[harmonic transition-state theory on r²SCAN+rVV10//rev-vdW-DF2] reaction ScCp2Cl* + H* → ScCp2* + HCl* on Al/Sc-terminated Al3Sc(111) (remark: the same calculation in rev-vdW-DF2 missed its lab check on barriers; probably too high; no saddle, and the path may rise further): log10 of the forward rate constant in site⁻¹ s⁻¹ at 200 °C and unit coverages = -8.0, log10 of the forward rate constant in site⁻¹ s⁻¹ at 300 °C and unit coverages = -4.0, log10 of the forward rate constant in site⁻¹ s⁻¹ at 400 °C and unit coverages = -1.2, log10 of the reverse rate coefficient in s⁻¹ per surface site at 300 °C, for unit coverages of the reacting species = 11.1